| Compound | Space group | experimental value | Theory | Result |
|---|---|---|---|---|
| Ag2CuCdBr6 | P1 | - | r2SCAN+rVV10 shifted to the HSE06 gap | refractive index at 589 nm for light polarized at 29° to a 1.85; n at 589 nm along the indicatrix axis 32° from the crystallographic c axis 1.98; refractive index for 589 nm light polarised at an angle of 53° to the b-axis 2.10 |
| C₄H₈BrNO₂ | P2₁2₁2₁ | - | r2SCAN+rVV10 shifted to the HSE06 gap | n (E ∥ a, λ = 589 nm) 1.66; refractive index nb at 589 nm 1.69; refractive index nc at 589 nm 1.64 |
| C5H6AgNO3 | P21/c | - | r2SCAN+rVV10 shifted to the HSE06 gap | refractive index at 589 nm for light polarized at 30° to a 1.68; refractive index nb at 589 nm 1.76; n at 589 nm along the indicatrix axis 52° from the crystallographic c axis 1.82 |
| Mn₃(P₂O₇)₂ | P1̄ | - | r2SCAN+U shifted to the HSE06 gap | n at 589 nm along the indicatrix axis 29° from the crystallographic c axis 1.51; refractive index at 589 nm for light polarized at 43° to a 1.57; refractive index for 589 nm light polarised at an angle of 32° to the b-axis 2.13 |
| CrSbO4 | Cmmm | - | r2SCAN+U shifted to the HSE06 gap | n (E ∥ a, λ = 589 nm) 2.08; refractive index nb at 589 nm 2.02; refractive index nc at 589 nm 2.16 |
| plutonium(III) fluoride | P6₃/mmc | PuF3 (P-3c1): refractive index 1.684 (at 589 nm, in the basal plane), refractive index 1.685 (at 589 nm, along c) | r2SCAN shifted to the HSE06 gap | n(E ⊥ c) at 589 nm 1.69; refractive index nc at 589 nm 1.72 |
| KRaCl3 | R-3 | - | r2SCAN+rVV10 shifted to the HSE06 gap | n(E ⊥ c) at 589 nm 1.61; refractive index nc at 589 nm 1.59 |
| LaPaGe₂O₈ | I4̄m2 | - | r2SCAN shifted to the HSE06 gap | n(E ⊥ c) at 589 nm 1.96; refractive index nc at 589 nm 2.04 |
| GdIBr | Pm | - | r2SCAN+rVV10 shifted to the HSE06 gap | refractive index nb at 589 nm 1.61; refractive index nc at 589 nm 2.31; n (E ∥ a, λ = 589 nm) 3.09 |
| ordered Ga₀.₇₅Al₀.₂₅N | Pm | - | r2SCAN shifted to the HSE06 gap | refractive index nb at 589 nm 2.20; refractive index nc at 589 nm 2.21; n (E ∥ a, λ = 589 nm) 2.24 |
| LaBi3S6 | P21/m | - | r2SCAN+rVV10 shifted to the HSE06 gap | index of refraction at 589 nm almost perpendicular to the ab-plane 3.48; refractive index nb at 589 nm 3.55; refractive index at 589 nm for light polarized at 3° to a 3.59 |
| Na3BaSr2BiSb2 | Amm2 | - | r2SCAN shifted to the HSE06 gap with spin–orbit coupling | n (E ∥ a, λ = 589 nm) 3.41; refractive index nb at 589 nm 4.03; refractive index nc at 589 nm 4.17 |
| YAg(SeO₄)₂ | R3̄ | - | r2SCAN shifted to the HSE06 gap | n(E ⊥ c) at 589 nm 1.80; refractive index nc at 589 nm 1.83 |
| C₂H₈AgClN₂O₄ | P2₁/c | - | r2SCAN+rVV10 shifted to the HSE06 gap | refractive index nb at 589 nm 1.70; refractive index nc at 589 nm 1.70; RI (589 nm, ⊥ bc plane) 1.71 |
| RbHg3Br7 | C2/m | - | r2SCAN+rVV10 shifted to the HSE06 gap | refractive index at 589 nm for light polarized at 43° to a 1.92; refractive index nb at 589 nm 2.11; n at 589 nm along the indicatrix axis 38° from the crystallographic c axis 2.41 |
| Ba3PbTa2O9 | P-3m1 | - | r2SCAN shifted to the HSE06 gap with spin–orbit coupling | n(E ⊥ c) at 589 nm 2.20; refractive index nc at 589 nm 2.17 |